Task: estimate the GGA-PBEsol result for Sc2BaKO6 (space group P4/mmm).
Answer: heat of formation -2.4 eV atom⁻¹

Task: estimate the optPBE-vdW result for AlGaInYP4 (space group Pm).
Answer: heat of formation -0.6 eV atom⁻¹

Task: estimate the optB86b-vdW result for VZrGe (space group P4/nmm) (remark: doubtful: it includes the strain energy of another functional's geometry).
Answer: heat of formation -0.7 eV atom⁻¹

Q: What does rev-vdW-DF2 give for Zr3S5Se (space group Cm) (remark: doubtful: it includes the strain energy of another functional's geometry)?
A: The heat of formation is -1.7 eV atom⁻¹.

Q: What does mBEEF give for PtZr2Si2 (space group Immm) (remark: doubtful: it includes the strain energy of another functional's geometry)?
A: The heat of formation is -1.1 eV atom⁻¹.

Task: estimate the GGA-PBEsol result for W3Te4 (space group P63/m).
Answer: heat of formation 0.2 eV atom⁻¹

Q: What does LDA give for Zn2GeSiSbP3 (space group P1) (remark: doubtful: it includes the strain energy of another functional's geometry)?
A: The heat of formation is -0.1 eV atom⁻¹.

Task: estimate the LDA result for Cd2MgC3N6 (space group C2/m).
Answer: heat of formation -0.4 eV atom⁻¹

Task: estimate the GGA-PBEsol result for Cd2MgS2Se (space group Imm2).
Answer: heat of formation -0.8 eV atom⁻¹

Task: estimate the optB88-vdW result for Ru3WC4 (space group R3m).
Answer: heat of formation 0.5 eV atom⁻¹

Task: estimate the GGA-PBEsol result for Al6Pt4RhCu (space group I4/mmm).
Answer: heat of formation -0.8 eV atom⁻¹

Task: estimate the BEEF-vdW result for ScNi (space group Cmcm).
Answer: heat of formation -0.5 eV atom⁻¹
When ScNi (phase not stated) is measured, the formation enthalpy is -89.3 kJ/mol (298 K, high temperature calorimetry).